First-principles data

We ran GGA-PBEsol on Li substituting for Mg in Mg2Pt9Sb (space group P4/mmm) (1 in 8) and found that its substitution energy E_sub is 0.94 eV. We ran MN15 on monoclinic Sc2InN3 (space group #10) and found that its theoretical max. energy gap near E_F is 3.492 eV and its theoretical electronic gap between occupied and empty levels is 3.492 eV. We ran HSE06 hybrid DFT on a tetragonal cupric sulfate(101) slab (space group #112) (film thickness 3.9 Å) and found that its net magnetic moment μ is 0.17 μB per atom. We ran DFT-LDA on an In substitutional on W (In_{W}) (6-fold site) in a sheet of WSTe (1 out of 12) (remark: doubtful) and found that its vacuum work function is 5.04 eV. When the (11-20) surface of SrAg2Te2 (space group P-3m1) (11.6 Å film) is calculated with r2SCAN+rVV10, the surface energy γ is 0.53 J/m^2. We ran GGA-PBEsol on a trigonal LaHfSbO6(11-20) slab (space group #149) (film thickness 5.4 Å) and found that its ionization potential is 6.64 eV. We ran vdW-DF2 on Cl substituting for S in Nb2W2STe7 (space group P3m1) (1 in 4) and found that its N(E) within ~0.4 eV of E_F is 0.526 states/eV per atom. When a Ga substitutional on Fe (Ga_{Fe}) in orthorhombic Hf3FeN (space group #63) (1 out of 6) is calculated with SCAN+rVV10 (remark: doubtful: it includes the strain energy of another functional's geometry), the substitution energy E_sub is -0.72 eV.